We ran rev-vdW-DF2 on the reaction Hf(NH2)I3* → HfI3* + NH2* on Hf/N-terminated HfN(100) and found that its Hf-N separation at the saddle point for the dissociating bond is 3.21 Å, its magnitude of the TS imaginary frequency with the slab atoms held fixed is 133 1/cm, its Q_ads^TS (Bader, net) is -1.08 e and its zero-point energy contribution to the forward activation barrier is -0.02 eV.